Computed values

We ran HSE06+D3(BJ) on a sheet of In7GaSe8 (Cm) (1 layer) (remark: doubtful) and found that its ionization energy is 6.41 eV.
We ran hybrid DFT (HSE06) on a (11-20)-oriented surface of CdHg3Te5Zn (R3m, No. 160) (6.8 Å thick layer) and found that its ionization energy is 5.46 eV.
When a (001)-oriented surface of Cl2IRbSn (P2_1/m, No. 11) (8.2 Å thick layer) is calculated with hybrid DFT (HSE06), the ionization energy is 5.68 eV.
When an atomically thin sheet of Hf3Pt2Se10 (C2/m, No. 12) (1-layer-thick film) is calculated with r2SCAN+D3(BJ)+SOC, the ionization energy is 5.47 eV.
When a (100)-oriented surface of orthorhombic LaO3V (8.2 Å thick layer) is calculated with DFT (r2SCAN) (remark: not the ground state), the ionization energy is 3.52 eV.
We ran rMS-RPBEl on a sheet of GeBiTe3 (P-31m) (4 layers) and found that its ionization energy is 4.87 eV.
When a (100)-oriented surface of BeS2Zn (Pna2_1, No. 33) (6.2 Å thick layer) is calculated with DFT (PBEsol), the ionization energy is 6.26 eV.
When a (010)-oriented surface of BiCuSnTe3 (P2_1/m, No. 11) (8.5 Å thick layer) is calculated with DFT (PBEsol), the ionization energy is 4.72 eV.
When a (11-20)-oriented surface of BiLiSn3Te5 (R3m, No. 160) (6.6 Å thick layer) is calculated with DFT (r2SCAN), the ionization energy is 4.82 eV.
We ran DFT (r2SCAN) on the (11-20) surface of CaHfO3 (R-3) (8.3 Å film) and found that its ionization energy is 6.37 eV.
When a (100)-oriented surface of Cs2F5OV (I4mm, No. 107) (12.4 Å thick layer) is calculated with hybrid DFT (HSE06) (remark: doubtful: the run may have ended in a false, metastable or unconverged electronic or spin state), the ionization energy is 9.01 eV.
We ran DFT (PBEsol) on a (010)-oriented surface of BiSbSc2 (Pbcm, No. 57) (3.6 Å thick layer) and found that its ionization energy is 4.99 eV.
We ran DFT (r2SCAN) on a (11-20)-oriented surface of Sb2SrTi (R-3m, No. 166) (8.2 Å thick layer) and found that its ionization energy is 3.75 eV.
We ran DFT (PBEsol) on a (100)-oriented surface of As4GaIn4Sb (I-4m2, No. 119) (4.3 Å thick layer) and found that its ionization energy is 4.76 eV.
When a (010)-oriented surface of AsBa2NZn (P2_1/m, No. 11) (8.3 Å thick layer) is calculated with BEEF-vdW, the ionization energy is 3.16 eV.
We ran DFT (r2SCAN) on a (11-20)-oriented surface of Cd3Hg2SeTe4 (R3m, No. 160) (6.8 Å thick layer) and found that its ionization energy is 5.38 eV.
When a (100)-oriented surface of C3HfSi2 (Imm2, No. 44) (6.4 Å thick layer) is calculated with DFT (r2SCAN), the ionization energy is 4.48 eV.
When the (110) surface of Ca2NbN3 (C2/c) (10.8 Å film) is calculated with hybrid DFT (HSE06), the ionization energy is 2.85 eV.
When the (001) surface of RbSrCl3 (Pnma) (11.4 Å film) is calculated with r2SCAN+SOC, the ionization energy is 7.05 eV.
We ran hybrid DFT (HSE06) on the (010) surface of MgCdTe2 (C2/m) (4.2 Å film) and found that its ionization energy is 5.42 eV.
We ran DFT (r2SCAN) on a (11-20)-oriented surface of LiN3 (R-3m, No. 166) (4.9 Å thick layer) and found that its ionization energy is 6.02 eV.
We ran HSE06+D3(BJ) on an atomically thin sheet of AsCuO2 (P-1, No. 2) (1-layer-thick film) and found that its ionization energy is 5.21 eV.
We ran DFT (PBEsol) on a (100) film of AgZn2GaS4 (about 11 Å thick ({110} on the underlying tetragonal axes), with Te for the outermost S) and found that its ionization energy is 5.31 eV.
We ran HSEsol on an atomically thin sheet of ClCr2ISe2 (Pmm2, No. 25) (2-layer slab) (remark: doubtful) and found that its ionization energy is 6.71 eV.
When a La-on-Y substitution (La(Y)) in a sheet of I3Y (on 1 of 8 sublattice sites) is calculated with hybrid DFT (HSE06), the ionization energy is 7.34 eV.
When an atomically thin sheet of AgP2S6V is calculated with DFT (r2SCAN) (remark: not the ground state), the ionization energy is 6.10 eV.
We ran HISS on a (11-20)-oriented surface of AsCaHZn (R-3m, No. 166) (8.2 Å thick layer) and found that its ionization energy is 4.82 eV.
When a (100)-oriented surface of Li2O3Zr (Cmmm, No. 65) (6.3 Å thick layer) is calculated with DFT-LDA, the ionization energy is 4.68 eV.
We ran HSE03 on a Cl-on-Br substitution (Cl(Br)) in a sheet of Br2SeSr2 (on 1 of 14 sublattice sites) (remark: doubtful) and found that its ionization energy is 7.23 eV.
We ran r2SCAN+rVV10 on a (010)-oriented surface of alpha-P4Ru (11.6 Å thick layer) and found that its ionization energy is 5.36 eV.
We ran rSCAN on a neutral vacant Mo site (Va(Mo)) in a sheet of MoS4W (24 atoms per supercell) and found that its ionization energy is 5.96 eV.
We ran DFT (PBEsol) on the (11-20) surface of ScInN2 (P3m1) (8.9 Å film) and found that its ionization energy is 4.46 eV.